{"formula": "GdCuF₆", "sg": "R3̄m", "xc": "DFT-PBEsol", "remark": "doubtful", "electron band mass [mₑ]": 1.01}
{"formula": "TaMoN₂", "sg": "P6̄m2", "xc": "r²SCAN+D3(BJ)", "electronic density of states near the Fermi level (within about 0.2 eV) [states/eV per atom]": 0.453, "mean Fermi velocity ⟨v_F⟩ [10⁵ m/s]": 4.749}
{"formula": "Y₂Se₃ (yttrium(III) selenide)", "sg": "P3̄m1", "case": "+1.5% shear strain between [1-100] and [0001]", "xc": "CHGNet 0.3.0 (machine-learned potential)", "strain energy per atom [meV per atom]": 0.368, "shearing stress (τ) [GPa]": 0.296}
{"formula": "fcc argon", "case": "at 4 GPa", "xc": "rMGGAC", "electron band mass [mₑ]": 0.51, "lab value": "Ar (solid, Fm-3m) at ambient pressure: electron mass = 0.45 m_e (from Wannier series of methyl iodide impurity, impurity absorption spectra)"}
{"formula": "Ca2PtO4", "sg": "Cmmm", "xc": "vdW-DF2", "remark": "doubtful", "hole conductivity effective mass (directional harmonic mean) [mₑ]": 1.695}
{"formula": "CuBeSe₂", "sg": "I4̄2d", "case": "-0.5% uniaxial strain along [110]", "xc": "PET-OMat-S (machine-learned potential)", "strain energy per atom [meV per atom]": 0.075, "uniaxial tensile stress (negative in compression) [GPa]": -0.253}
{"formula": "LaHfSbO₆", "sg": "P312", "xc": "DFT-PBEsol", "electron band mass [mₑ]": 0.53}
{"formula": "Sr3CdO4", "sg": "Pm-3m", "xc": "HSE03", "volume [Å3/atom]": 16.2}
{"formula": "Fe₃B (triiron boride)", "sg": "Pnma", "case": "-1% biaxial strain in the (010) plane", "xc": "DFT-HSE06", "magnetic moment per atom [Bohr magnetons per atom]": 1.89}
{"formula": "Ba2CoCuN2", "sg": "Pmmm", "xc": "DFT-r2SCAN", "electronic density of states near the Fermi level (within about 0.4 eV) [states/eV per atom]": 0.424, "spin polarization P close to the Fermi level [%]": -5.17, "maximum local spin moment [μB]": 1.542}
{"formula": "FeCoNi₂", "sg": "Pmm2", "xc": "DFT-PBEsol", "heat of formation [eV atom⁻¹]": -0.06}
{"formula": "CoOBr", "sg": "Pmmn", "xc": "rVV10", "electronic density of states near the Fermi level (within about 0.2 eV) [states/eV per atom]": 0.244, "isotropic shear modulus μ (Hill approximation) [GPa]": 32.22, "VRH Young's modulus [GPa]": 81.27, "Poisson's ratio (Hill)": 0.261}